{"compound": "AuLaZn2Te4", "space_group": "#10", "system": "P = 4 GPa", "method": "DFT-PBEsol", "remark": "doubtful: the cells may differ in a second way, such as a distortion that only some of them made, so their differences needn't come from the stated change", "DOS within ~0.2 eV of EF [states/eV per atom]": 0.193}
{"compound": "Ta5WCr4", "space_group": "P4/mmm", "method": "PBEsol+SOC", "DOS within ~0.2 eV of EF [states/eV per atom]": 0.976}
{"compound": "CoIrLaSi2", "space_group": "#119", "method": "DFT-HSE06", "DOS within ~0.2 eV of EF [states/eV per atom]": 0.245}
{"compound": "Pt4ErSr2Si3", "space_group": "#115", "system": "in the Sr2ErPt4Ga3 lattice", "method": "MS1", "DOS within ~0.2 eV of EF [states/eV per atom]": 0.672, "spin polarization near the Fermi level [%]": -31.67, "highest spin magnetic moment among all atomic sites [Bohr magnetons]": 2.836}
{"compound": "Cu3Au-type SnPt3", "method": "DFT-r2SCAN", "DOS within ~0.2 eV of EF [states/eV per atom]": 0.286, "avg. Fermi velocity vF [10⁵ m/s]": 3.201}
{"compound": "Mn2CaC2", "space_group": "#70", "system": "ferromagnetic order", "method": "optB88-vdW", "DOS within ~0.2 eV of EF [states/eV per atom]": 0.680, "spin polarization near the Fermi level [%]": -53.58, "highest spin magnetic moment among all atomic sites [Bohr magnetons]": 0.818}
{"compound": "TiTaWCo", "space_group": "F-43m", "method": "DFT-r2SCAN", "DOS within ~0.2 eV of EF [states/eV per atom]": 0.420, "avg. Fermi velocity vF [10⁵ m/s]": 3.050, "isotropic shear modulus μ (Hill approximation) [GPa]": 100.4, "VRH Young's modulus [GPa]": 261.1, "elastic stiffness c11 [GPa]": 383.9, "elastic stiffness c12 [GPa]": 136.1}
{"compound": "Pt4TaCa2Si3", "space_group": "#115", "method": "vdW-DF3-opt2", "DOS within ~0.2 eV of EF [states/eV per atom]": 0.667}
{"compound": "SnGa2Rh2", "space_group": "#164", "method": "DFT-r2SCAN", "DOS within ~0.2 eV of EF [states/eV per atom]": 0.470, "isotropic shear modulus μ (Hill approximation) [GPa]": 43.99, "VRH Young's modulus [GPa]": 119.6, "elastic stiffness c11 [GPa]": 209.1, "elastic stiffness c12 [GPa]": 92.22, "elastic stiffness c13 [GPa]": 107.4}
{"compound": "AuRuMn2Sb2", "space_group": "#115", "system": "+3% strain applied along the [110] axis", "method": "DFT (LDA)", "DOS within ~0.2 eV of EF [states/eV per atom]": 0.476, "spin polarization near the Fermi level [%]": 71.31, "highest spin magnetic moment among all atomic sites [Bohr magnetons]": 3.417, "ΔE vs. the undeformed cell [meV/atom]": 3.466, "uniaxial stress σ (positive in tension) [GPa]": 1.919}
{"compound": "Al3Ni2Nb", "space_group": "#123", "method": "DFT-r2SCAN", "DOS within ~0.2 eV of EF [states/eV per atom]": 0.391, "isotropic shear modulus μ (Hill approximation) [GPa]": 86.23, "VRH Young's modulus [GPa]": 221.2, "elastic stiffness c11 [GPa]": 266.6, "elastic stiffness c12 [GPa]": 108.6, "elastic stiffness c13 [GPa]": 138.9}
{"compound": "NiCo3", "space_group": "#166", "system": "biaxially strained by +3% in the (0001) plane", "method": "OFR2", "DOS within ~0.2 eV of EF [states/eV per atom]": 1.102, "avg. Fermi velocity vF [10⁵ m/s]": 2.950, "spin polarization near the Fermi level [%]": -73.26, "highest spin magnetic moment among all atomic sites [Bohr magnetons]": 1.729}